Task: estimate the r2SCAN+rVV10 result for the reaction Ru(EtCp)* + H2 → RuH(EtCp)* + H* (with that H on an atom that held the fragment) on amorphous Si3N4 with 4.3 NH2 and 4.3 NH per nm², carrying the product of N-H* + Ru(EtCp)2 → N-Ru(EtCp)* + EtCpH (1.16 nm² surface unit cell) (remark: its edge-sharing tetrahedra may be unusually reactive; one patch of a glass that a learned potential made; the precursor's own reaction is doubtful; the reference surface relaxed to a lower form; the slab has a lower form).
Answer: H-N distance of the bond formed in the reaction, in the product geometry 1.02 angstrom and Ru-H distance of the bond formed in the reaction, in the product geometry 1.66 angstrom

Q: What does r2SCAN+rVV10 give for the reaction aniline → C6H6N* + H* (by C-H scission, with the H going to the surface's N) on TiN (100), bare (1.16 nm² surface unit cell)?
A: The H-N distance of the bond formed in the reaction, in the product geometry is 1.03 angstrom.

Task: estimate the r2SCAN+rVV10 result for the reaction O-H* + BuCN → O-(BuCN·H)* (BuCN = pentanenitrile) on amorphous HfO2 with 6.7 OH per nm² (1.19 nm² cell) (remark: one patch of a glass that a learned potential made).
Answer: H-N distance of the bond formed in the reaction, in the product geometry 1.02 angstrom and C-O distance of the bond formed in the reaction, in the product geometry 1.30 angstrom

Task: estimate the r2SCAN+rVV10 result for the reaction BuSH → SBu* + H* (by S-H scission, opening one of the surface's Si-N bonds; BuSH = butanethiol) on a-Si2N2O surface with 1.7 NH2 nm⁻², 3.4 OH nm⁻² and 3.4 NH nm⁻² (1.18 nm² surface unit cell) (remark: its edge-sharing tetrahedra may be unusually reactive; one patch of a glass that a learned potential made; the slab has a lower form).
Answer: H-N distance of the bond formed in the reaction, in the product geometry 1.01 angstrom and S-Si distance of the bond formed in the reaction, in the product geometry 2.13 angstrom